Compound  Space group  Theory  Remark  Result
strontium aluminum hafnium oxide (SrAl$_{2}$HfO$_{6}$)  P4/mmm  MACE-MPA-0 (machine-learned potential)  -  C$_{44}$ 110.7 GPa; Poisson's ratio (Hill) 0.256; longitudinal wave speed c$_{L}$ in a polycrystal 6.981 km s⁻¹; polycrystalline transverse sound velocity 3.999 km s⁻¹; Debye temperature from elastic wave velocities 608.1 K
strontium nickel niobium oxide (SrNi$_{2}$Nb$_{2}$O$_{9}$)  Aea2  PBE+U  -  formation energy -2.29 eV per atom
YSi$_{2}$TaO$_{8}$  I-4m2  LDA  -  calculated smallest valence-to-conduction band gap at the same k-point 3.383 eV
InGaAlSb3  P3m1  PBEsol  doubtful  arithmetic mean of the Voigt and Reuss shear moduli 23.02 GPa; Young's modulus E in the Hill approximation 59.64 GPa; C$_{11}$ 80.25 GPa; C$_{12}$ 38.11 GPa; C$_{13}$ 26.40 GPa; C$_{33}$ 95.15 GPa